Computed values

compound & space group & theory & result \\
\hline
Sc6Bi5Te & C2/m & r2SCAN+rVV10 & ε$_{2}$^inter(0.5 eV) 4.7; ε$_{2}$^inter(0.75 eV) 9.0; ε$_{2}$^inter(1 eV) 12; ε$_{2}$^inter(1.25 eV) 12; ε$_{2}$^inter(1.5 eV) 13; ε$_{2}$^inter(2 eV) 16 \\
Hf6N5 & C2/m & r2SCAN & ε$_{2}$^inter(3 eV) 7.5; ε$_{2}$^inter(5 eV) 3.8 \\
MgAg$_{2}$Zn$_{3}$ & Fmmm & r2SCAN & ε$_{2}$^inter(0.5 eV) 56; ε$_{2}$^inter(0.75 eV) 33; ε$_{2}$^inter(1 eV) 31; ε$_{2}$^inter(1.25 eV) 32; ε$_{2}$^inter(1.5 eV) 34; ε$_{2}$^inter(2 eV) 26 \\
La$_{2}$Zn & C2/m & r2SCAN & ε$_{2}$^inter(0.5 eV) 110; ε$_{2}$^inter(0.75 eV) 79; ε$_{2}$^inter(1 eV) 56; ε$_{2}$^inter(1.25 eV) 43; ε$_{2}$^inter(1.5 eV) 32; ε$_{2}$^inter(2 eV) 23 \\